compound & symmetry & method & result \\
\hline
chalcopyrite LiGaTe$_{2}$ & I$\bar{4}$2d, no. 122 & r2SCAN+rVV10 & density 4.65 g/cm³; energy above competing phases -20 meV/atom; cohesive energy 3.12 eV/atom \\
AuBi$_{2}$ & C2/c, no. 15 & r2SCAN meta-GGA & density 11.15 g/cm³; energy above competing phases 45 meV/atom; cohesive energy 2.63 eV/atom; states at Fermi level 0.32 per eV per atom \\
FeCo$_{2}$Si$_{2}$ & Pmma, no. 51 & r2SCAN meta-GGA & density 6.57 g/cm³; energy above competing phases 153 meV/atom; cohesive energy 4.95 eV/atom; states at Fermi level 0.52 per eV per atom \\
Lu$_{3}$Y & P6$_{3}$/mmc, no. 194 & r2SCAN meta-GGA & density 8.38 g/cm³; energy above competing phases 8 meV/atom; cohesive energy 4.27 eV/atom; states at Fermi level 0.83 per eV per atom \\
Cs$_{3}$Ca$_{2}$F$_{7}$ & I4/mmm, no. 139 & r2SCAN meta-GGA & density 4.19 g/cm³; energy above competing phases 0 meV/atom; cohesive energy 4.63 eV/atom \\
CaNiF$_{6}$ & R$\bar{3}$, no. 148 & r2SCAN meta-GGA & density 3.46 g/cm³; energy above competing phases -95 meV/atom; cohesive energy 4.18 eV/atom \\
Ti$_{3}$CSb & Cmcm, no. 63 & r2SCAN meta-GGA & density 6.03 g/cm³; energy above competing phases -25 meV/atom; cohesive energy 5.62 eV/atom; states at Fermi level 0.56 per eV per atom \\
Ni$_{6}$Zn$_{2}$B & Fm$\bar{3}$m, no. 225 & r2SCAN+rVV10 & density 8.64 g/cm³; energy above competing phases 39 meV/atom; cohesive energy 4.54 eV/atom; states at Fermi level 0.84 per eV per atom \\